DFT results

| Crystal | Space group | System | Method | Density of states within about 0.2 eV of the Fermi level [states/eV per atom] |
|---|---|---|---|---|
| MgPd5 | Cmmm, #65 | under 1.5 GPa | TASK | 0.913 |
| Sc2Cu3Zn | P-3m1, #164 | - | r²SCAN+SOC | 0.575 |